Simulation summary

| crystal | symmetry | functional | CIELAB lightness | CIE a* | CIELAB b* | colour coordinate C* (CIELAB) |
|---|---|---|---|---|---|---|
| monoclinic Sc4Rh2In5 intermetallic | P2/m | r2SCAN | 78 | 1 | 5 | 5 |
| CaGaP | Pnma | r2SCAN | 71 | -5 | 0.00 | 5 |
| monoclinic Y4AgSe2S | P2/m | r2SCAN | 71 | -1 | 13 | 13 |
| rhombohedral RuRh2Pd intermetallic | R-3m | r2SCAN | 91 | 0.00 | 3 | 3 |
| monoclinic MgRh2Zn3 intermetallic | P2_1/m | r2SCAN | 80 | -1 | 9 | 9 |
| rhombohedral SrPdZn2 intermetallic | R3m | r2SCAN | 84 | -1 | 12 | 12 |
| Ti3Au4In | P4/mmm | r2SCAN | 77 | 2 | 6 | 7 |
| orthorhombic strontium gold germanide (Sr3Au3Ge2) | Cmcm | r2SCAN | 78 | -4 | 9 | 9 |
| TaRhPd6 | I4/mmm | r2SCAN | 85 | 0.00 | 2 | 2 |
| tetragonal Ti2WPd intermetallic | P4/mmm | r2SCAN | 83 | -3 | 6 | 7 |
| Sc4BBr5 | C2/m | r2SCAN | 54 | 5 | 9 | 11 |
| cubic Cu6InO8Cl | Fm-3m | r2SCAN | 61 | -3 | 1 | 3 |
| tetragonal Gd2Sc2Ge2O | I4/mmm | r2SCAN | 71 | 3 | 3 | 4 |
| rhombohedral Mg3Rh3Bi intermetallic | R-3m | r2SCAN | 82 | -4 | 7 | 8 |
| tetragonal Mg2Ag6Zn intermetallic | P4_2/mnm | r2SCAN | 90 | 7 | 10 | 12 |
| rhombohedral Ca4In3 intermetallic | R-3 | r2SCAN | 82 | 0.00 | 5 | 5 |